Simulation summary

According to rev-vdW-DF2, the reaction AlH3(N(CH3)3)* → AlH3* + N(CH3)3* on Al-terminated θ-CuAl2(001) precovered with 1.1 iPr-amd per nm² (1.83 nm² cell, iPr-amd: N,N'-diisopropylacetamidinate) (remark: this method missed its lab check on clean surfaces' barriers; the clean surface's cell may differ in width) has a ΔΔE_TS (covered − clean, each vs. gas phase) of 0.21 eV. At the optB88-vdW//rev-vdW-DF2 level, the reaction Rh(EtCp)(cod)* + O* → Rh(EtCp)* + cyclo[CH(O)CH2CH2CHCHCH2CH2CH]* on Rh(211) precovered with 7.9 O per nm² (1.78 nm² cell, cod: 1,5-cyclooctadiene) (remark: the same calculation in rev-vdW-DF2 missed its lab check on clean surfaces' barriers; the barrier may be too high, as the path starts above the reactants' lowest state; the layer rearranges into a higher form than its reference, and a lower one may exist; the clean surface was searched harder than the layer; only an estimate, as no saddle converged; it binds differently on the clean surface; the clean surface's cell may differ in width; the clean surface's value is doubtful) shows a ΔΔE_TS (covered − clean, each vs. gas phase) of 2.28 eV. At the rev-vdW-DF2 level, the reaction Ru(Me-amd)2(CO)2* → Ru(Me-amd)2(CO)* + CO* on Ru(0001) precovered with 10.1 H per nm² (1.59 nm² cell, Me-amd: N,N'-dimethylacetamidinate) (remark: this method missed its lab check on clean surfaces' barriers; the search may have missed a lower arrangement of the layer; the clean surface was searched harder than the layer) shows a ΔΔE_TS (covered − clean, each vs. gas phase) of 1.24 eV. According to rev-vdW-DF2, the reaction Mo(CH2CHCH2)3(CH2CHCH)* → Mo(CH2CHCH2)3* + CH2CHCH* on Mo(110) precovered with 9.1 O per nm² (1.75 nm² cell) (remark: this method missed its lab check on clean surfaces' barriers; the clean surface was searched harder than the layer; the clean surface's cell may differ in width; the clean surface's value is doubtful) has a ΔΔE_TS (covered − clean, each vs. gas phase) of 2.22 eV. At the r²SCAN+rVV10//rev-vdW-DF2 level, bond scission in MoOCl* yielding MoO* + Cl* on Si-terminated Mo3Si(110) after adsorption of an additional 14.8 Si atoms nm⁻² (A = 1.35 nm²) (remark: the same calculation in rev-vdW-DF2 missed its lab check on clean surfaces' barriers; the layer has a lower arrangement that the search missed; the surface itself rearranges) shows a ΔΔE_TS (covered − clean, each vs. gas phase) of -0.62 eV. At the optB88-vdW//rev-vdW-DF2 level, the reaction Si2H6* → SiH3SiH2* + H* on Co/Si-terminated CoSi(100) precovered with 8.5 Cl per nm² (1.17 nm² cell) (remark: the same calculation in rev-vdW-DF2 missed its lab check on clean surfaces' barriers; the layer rearranges into a higher form than its reference, and a lower one may exist; it binds differently on the clean surface) shows a ΔΔE_TS (covered − clean, each vs. gas phase) of 3.04 eV. According to RPBE//rev-vdW-DF2, the surface reaction Ir(hfac)(CO)2* -> Ir(CF3C(O)CC(CF3)O)(CO)2* + H* over the (111) facet of Ir precovered with 5.6 CO per nm² (1.61 nm² cell, hfac: hexafluoroacetylacetonate) (remark: it binds differently on the clean surface) has a ΔΔE_TS (covered − clean, each vs. gas phase) of 2.15 eV. According to optB88-vdW//rev-vdW-DF2, the reaction Ru(acac)2* → Ru(acac)* + acac* on Al-terminated RuAl(100) precovered with 7.4 Al per nm² (1.61 nm² cell, acac: acetylacetonate) (remark: the same calculation in rev-vdW-DF2 missed its lab check on clean surfaces' barriers; the clean surface was searched harder than the layer; it binds differently on the clean surface; the clean surface's cell may differ in width) has a ΔΔE_TS (covered − clean, each vs. gas phase) of -0.46 eV. According to rev-vdW-DF2, Al(CH3)2Cl* → Al(CH3)2* + Cl* on Al/Ni-terminated NiAl(110) with 3.0 EtCp/nm² preadsorbed (A = 1.64 nm²) (remark: this method missed its lab check on clean surfaces' barriers; getting through the layer probably has a higher barrier; it binds differently on the clean surface; the clean surface's cell may differ in width) has a ΔΔE_TS (covered − clean, each vs. gas phase) of 1.13 eV. According to r²SCAN+rVV10//rev-vdW-DF2, the dissociation step SiH3N(CH3)2(a) → N(CH3)2(a) + SiH3(a) on the Si-terminated CoSi2(111) slab with extra Si preadsorbed at an areal density of 16.1 nm⁻² (A = 1.12 nm²) (remark: the same calculation in rev-vdW-DF2 missed its lab check on clean surfaces' barriers; the clean surface's value is doubtful) has a ΔΔE_TS (covered − clean, each vs. gas phase) of -0.15 eV. At the rev-vdW-DF2 level, dissociation of adsorbed SiH2I2 into SiHI2* and H* on Si-terminated MoSi2(112) (tetragonal phase) bearing 9.7 CO per nm² (A = 1.24 nm²) (remark: this method missed its lab check on clean surfaces' barriers; the layer has a lower arrangement that the search missed; the surface itself rearranges; counts from the reactant's rearranged layer; the top may be too high, as its layer is in a higher form than the reactant's; may include a further rebuilding of the surface; the clean surface was searched harder than the layer; it binds differently on the clean surface) shows a ΔΔE_TS (covered − clean, each vs. gas phase) of 3.50 eV. At the RPBE//rev-vdW-DF2 level, SiH3Cl* → SiH3* + Cl* on Si-terminated TaSi2(10-12) with 9.2 Cl nm⁻² preadsorbed (A = 1.53 nm²) (remark: the layer has a lower arrangement that the search missed; the barrier may be too high, as the path starts above the reactants' lowest state; the surface itself rearranges; counts from the reactant's rearranged layer; the top may be too high, as its layer is in a higher form than the reactant's; may include a further rebuilding of the surface; the layer is metastable; it binds differently on the clean surface) shows a ΔΔE_TS (covered − clean, each vs. gas phase) of 4.09 eV. According to optB88-vdW//rev-vdW-DF2, RhCl(CO)2* decomposition to Rh(CO)2* + Cl* over Al/Rh-terminated RhAl(110) with 15.8 atoms/nm² of predeposited rhodium (A = 1.01 nm²) (remark: the same calculation in rev-vdW-DF2 missed its lab check on clean surfaces' barriers; the clean surface's value is doubtful) has a ΔΔE_TS (covered − clean, each vs. gas phase) of -0.74 eV. According to rev-vdW-DF2, O transfer to the surface (WOCl4* → WCl4* + O*) on the Si-terminated (112) slab of tetragonal WSi2 with a preadsorbed I layer of 5.6 atoms nm⁻² (A = 1.24 nm²) (remark: this method missed its lab check on clean surfaces' barriers; the layer has a lower arrangement that the search missed; the barrier may be too high, as the path starts above the reactants' lowest state; the surface itself rearranges; the layer rearranges into a higher form than its reference, and a lower one may exist; may include a further rebuilding of the surface; the clean surface was searched harder than the layer; it binds differently on the clean surface) has a ΔΔE_TS (covered − clean, each vs. gas phase) of 1.86 eV. At the rev-vdW-DF2 level, the dissociation of adsorbed SiH3CH3 into adsorbed CH3 and SiH3 on the Ni/Si-terminated NiSi(111) surface bearing 1.9 cyclopentadienyl (Cp) per nm² (A = 1.54 nm²) (remark: this method missed its lab check on clean surfaces' barriers; the clean surface was searched harder than the layer; only an estimate, as no saddle converged; the clean surface's cell may differ in width; it binds differently on the clean surface) shows a ΔΔE_TS (covered − clean, each vs. gas phase) of -0.33 eV.